Compound & System & Theory & Remark & E$_{TS}$(covered) − E$_{TS}$(clean), both relative to the gas phase [eV] \\
\hline
Al(CH$_3$)$_2$Cl* → Al(CH$_3$)$_2$* + Cl* on the Al-terminated RuAl(100) surface with 2.5 acac/nm² preadsorbed & 1.61 nm² cell, acac: acetylacetonate & rev-vdW-DF2 & this method missed its lab check on clean surfaces' barriers; the saddle has no imaginary mode on a rigid slab; it binds differently on the clean surface; the clean surface's cell may differ in width & 0.47 \\
elementary step HI_ad → H_ad + I_ad on the Ru(0001) surface in the presence of 9.8 coadsorbed CO per nm² & 1.02 nm² surface supercell & optB88-vdW//rev-vdW-DF2 & the same calculation in rev-vdW-DF2 missed its lab check on clean surfaces' barriers; the clean surface's value is doubtful; the saddle is mainly another motion than the bond's breaking & 0.24 \\
the reaction Si2H6* → 2 SiH3* on Si-terminated IrSi(011) (axes b < a < c) precovered with 4.4 PF3 per nm² & 1.57 nm² cell & optB88-vdW//rev-vdW-DF2 & the same calculation in rev-vdW-DF2 missed its lab check on clean surfaces' barriers; only an estimate, as no saddle converged; it binds differently on the clean surface; the clean surface's value is doubtful; further bonds break past the saddle & 0.74 \\
reaction TiCpCl3* → TiCl3* + (Cp)* on Al-terminated γ-TiAl(110) precovered with 6.6 H per nm² & 1.37 nm² surface supercell & rev-vdW-DF2 & this method missed its lab check on clean surfaces' barriers; counts from the reactant's rearranged layer; the top may be too high, as its layer is in a higher form than the reactant's; DFT didn't follow the whole path; it binds differently on the clean surface; the clean surface's value is doubtful & -0.86 \\
SiH$_3$CH$_3$* → SiH$_2$CH$_3$* + H* on the Si-terminated tetragonal WSi$_2$(112) surface with 4.0 N(CH$_3$)$_2$/nm² preadsorbed & 1.24 nm² surface supercell & optB88-vdW//rev-vdW-DF2 & the same calculation in rev-vdW-DF2 missed its lab check on clean surfaces' barriers; it binds differently on the clean surface & 0.60 \\
Si$_2$H$_6$(ad) → SiH$_3$SiH$_2$(ad) + H(ad) on Ni/Si-terminated NiSi(111) precovered with CH$_2$CHCH$_2$ at 1.7 × 10¹⁴ cm⁻² & 1.16 nm² surface supercell & RPBE//rev-vdW-DF2 & it binds differently on the clean surface; the clean surface's value is doubtful & 0.12 \\
elementary step HI_ad → H_ad + I_ad on the Mo(110) surface in the presence of 1.7 coadsorbed C$_6$H$_6$ per nm² & 1.75 nm² surface supercell & optB88-vdW//rev-vdW-DF2 & the same calculation in rev-vdW-DF2 missed its lab check on clean surfaces' barriers; the clean surface was searched harder than the layer; the clean surface's cell may differ in width; the clean surface's value is doubtful & -0.01 \\
RhCl(CO)$_2$* + B* → Rh(CO)$_2$* + BCl* over Rh(211) at an B precoverage of 10.3 per nm² & 1.07 nm² surface supercell & rev-vdW-DF2 & this method missed its lab check on clean surfaces' barriers; the surface itself rearranges; the clean surface was searched harder than the layer & 0.93 \\
Si$_2$Cl$_6$* → 2 SiCl$_3$* on Si-terminated NbSi$_2$(10$\bar{1}$2) with 7.8 nm⁻² of preadsorbed Cl & 1.53 nm² surface supercell & RPBE//rev-vdW-DF2 & the surface itself rearranges; counts from the reactant's rearranged layer; the top may be too high, as its layer is in a higher form than the reactant's; the clean surface's value is doubtful; only an estimate, as no saddle converged & 4.98 \\
reaction Si3H8* → SiH3SiH2* + SiH3* on Si-terminated tetragonal MoSi2(112) precovered with 3.6 (Cp) per nm² & 1.65 nm² surface supercell & rev-vdW-DF2 & this method missed its lab check on clean surfaces' barriers; the barrier may be too high, as the path starts above the reactants' lowest state; the layer rearranges into a higher form than its reference, and a lower one may exist; the search may have missed a lower arrangement of the layer; the clean surface's cell may differ in width & 1.26 \\
Ti(CH$_3$)Cl$_3$* → TiCl$_3$* + CH$_3$* on C54-TiSi$_2$(111) (Si-terminated) with 5.9 I/nm² preadsorbed & 1.36 nm² surface supercell & r2SCAN+rVV10//rev-vdW-DF2 & the same calculation in rev-vdW-DF2 missed its lab check on clean surfaces' barriers; the layer has a lower arrangement that the search missed; only an estimate, as no saddle converged; it binds differently on the clean surface & 0.95 \\
the reaction Ir(C2H4)2(acac)* → Ir(C2H4)(acac)* + C2H4* on Ir(211) precovered with 5.5 H per nm² & 1.82 nm² cell, acac: acetylacetonate & optB88-vdW//rev-vdW-DF2 & the same calculation in rev-vdW-DF2 missed its lab check on clean surfaces' barriers; DFT didn't follow the whole path; the clean surface's value is doubtful & 1.15 \\